{"formula": "Y3Pd4Si4", "sg": "Immm", "xc": "r2SCAN", "400–700 nm absorption cross section per volume of a sphere in water in the small-particle limit [μm²/μm³]": 13, "700–1350 nm absorption cross section per volume of a sphere in water in the small-particle limit [μm²/μm³]": 6.0}
{"formula": "ZrMnNi6", "sg": "P4/mmm", "xc": "r2SCAN", "400–700 nm absorption cross section per volume of a sphere in water in the small-particle limit [μm²/μm³]": 9.9, "700–1350 nm absorption cross section per volume of a sphere in water in the small-particle limit [μm²/μm³]": 3.3}
{"formula": "Sc4Ru2PdZn", "sg": "R-3m", "xc": "r2SCAN", "400–700 nm absorption cross section per volume of a sphere in water in the small-particle limit [μm²/μm³]": 18, "700–1350 nm absorption cross section per volume of a sphere in water in the small-particle limit [μm²/μm³]": 5.3}
{"formula": "MgCoSi", "sg": "Pnma", "xc": "r2SCAN", "400–700 nm absorption cross section per volume of a sphere in water in the small-particle limit [μm²/μm³]": 16, "700–1350 nm absorption cross section per volume of a sphere in water in the small-particle limit [μm²/μm³]": 5.2}
{"formula": "Ni2ZrSi", "sg": "Cmcm", "xc": "r2SCAN", "400–700 nm absorption cross section per volume of a sphere in water in the small-particle limit [μm²/μm³]": 14, "700–1350 nm absorption cross section per volume of a sphere in water in the small-particle limit [μm²/μm³]": 4.1}
{"formula": "ZnGaAl", "sg": "C2/m", "xc": "r2SCAN", "400–700 nm absorption cross section per volume of a sphere in water in the small-particle limit [μm²/μm³]": 4.2, "700–1350 nm absorption cross section per volume of a sphere in water in the small-particle limit [μm²/μm³]": 1.7}
{"formula": "CuZn2GaSe4", "sg": "R3m", "xc": "r2SCAN", "400–700 nm absorption cross section per volume of a sphere in water in the small-particle limit [μm²/μm³]": 5.4, "700–1350 nm absorption cross section per volume of a sphere in water in the small-particle limit [μm²/μm³]": 8.5}
{"formula": "Ni4PtSn", "sg": "P6/mmm", "xc": "r2SCAN", "400–700 nm absorption cross section per volume of a sphere in water in the small-particle limit [μm²/μm³]": 19, "700–1350 nm absorption cross section per volume of a sphere in water in the small-particle limit [μm²/μm³]": 4.8}